DFT results

At the PBEsol level, MnGe₂ (manganese germanide) (I4/mcm, No. 140) shows an enthalpy of formation of -0.13 eV atom⁻¹.
According to r2SCAN, YSc₂In₂N₅ (yttrium scandium indium nitride) (R3m, No. 160) (+1.5% uniaxial strain along [0001]) has a lattice parameter a of 3.291 Å, a length of lattice vector c of 40.59 Å, a mass per unit volume of 6.260 g cm⁻³, an average nearest-neighbor distance of 2.316 Å, a minimum first-shell distance around In of 2.334 Å and a distance from In to its farthest first-shell neighbor of 2.353 Å.
At the MS1 level, MnAu2Sn (Fm-3m) (+0.75% uniaxial strain along [111]) shows a net magnetic moment μ of 1.08 Bohr magnetons per atom.
At the r2SCAN level, WN (tungsten nitride) (Pnma, No. 62) shows a DOS within ~0.2 eV of EF of 0.378 states/eV per atom, a G_VRH of 215.5 GPa, a Hill-averaged Young's modulus of 541.8 GPa, a νH of 0.257, a longitudinal sound speed in the polycrystalline material of 6.407 km s⁻¹ and a polycrystalline transverse sound velocity of 3.663 km s⁻¹. When WN (phase not stated) is measured, the Young's modulus is 390 GPa (single crystal).
At the LDA level, CaMg2Hf9O3 (P-3m1) shows a theoretical band-gap energy of 0.00 eV.
At the HISS level, MnIr₃ intermetallic (Cmcm, No. 63) shows a net magnetic moment μ of 0.00 Bohr magnetons per atom.
According to HSE06, SnHg₂Mg₃Se₆ (tin mercury magnesium selenide) (C2, No. 5) (remark: doubtful: it includes the strain energy of another functional's geometry) has an enthalpy of formation of -0.77 eV atom⁻¹.
According to SevenNet-0+D3(BJ) (machine-learned potential), Na₂ScBiSe₂S₂ (P2/m, No. 10) has an atomic volume of 22.8 A^3/atom.